* Ba2CuZn6Al in R-3m: r2SCAN meta-GGA mean Bader basin volume (Ba) 28.5 Å³, mean Bader basin volume (Cu) 17.3 Å³, mean Bader basin volume (Zn) 20.4 Å³, mean Bader basin volume (Al) 20.6 Å³
* Cs3TlNp3Se8 in R-3m: r2SCAN+rVV10 mean Bader basin volume (Cs) 39.0 Å³, mean Bader basin volume (Tl) 25.6 Å³, mean Bader basin volume (Np) 21.3 Å³, mean Bader basin volume (Se) 37.5 Å³
* La3RhSn in Pnma: r2SCAN meta-GGA mean Bader basin volume (La) 26.1 Å³, mean Bader basin volume (Rh) 31.9 Å³, mean Bader basin volume (Sn) 43.4 Å³
* La8Sn5Sb in I-4: r2SCAN meta-GGA mean Bader basin volume (La) 26.4 Å³, mean Bader basin volume (Sn) 43.9 Å³, mean Bader basin volume (Sb) 43.7 Å³
* SrPd2InGa in P4/nmm: r2SCAN meta-GGA mean Bader basin volume (Sr) 19.0 Å³, mean Bader basin volume (Pd) 24.3 Å³, mean Bader basin volume (In) 22.7 Å³, mean Bader basin volume (Ga) 17.1 Å³
* CuMnIrS4 in Imma: r2SCAN meta-GGA mean Bader basin volume (Cu) 13.8 Å³, mean Bader basin volume (Mn) 9.3 Å³, mean Bader basin volume (Ir) 15.3 Å³, mean Bader basin volume (S) 20.1 Å³
* Sc2Zr2Co2In5 in P2/m: r2SCAN meta-GGA mean Bader basin volume (Sc) 12.1 Å³, mean Bader basin volume (Zr) 15.6 Å³, mean Bader basin volume (Co) 17.9 Å³, mean Bader basin volume (In) 26.5 Å³
* HoB4 in P4/mbm: r2SCAN meta-GGA mean Bader basin volume (Ho) 14.5 Å³, mean Bader basin volume (B) 8.9 Å³